Simulation summary

GGA-PBEsol predicts that Ti2InB2 (P-6m2) has a square-wire resistivity ρ (w = 8 nm, T = 300 K) of 23.1 micro-ohm cm.